DFT results

When zinc aluminate spinel in Fd-3m (ion: Zn, by: vacancy, directions: 1) is calculated with HSE06 (on a learned potential's structures, which DFT didn't relax again where its forces were small, with any size correction from that potential's own relaxations, and in HSE06's lattice) (remark: here with no correction for the supercell's size), the migration barrier for Zn by vacancies along the easiest path, by HSE06 is 0.71 eV.